{"compound": "Rb2VBr6", "space_group": "Fm-3m", "system": "neutral He interstitial, 36-atom cell", "method": "PBEsol", "largest atomic shift in the host crystal [Å]": 0.024}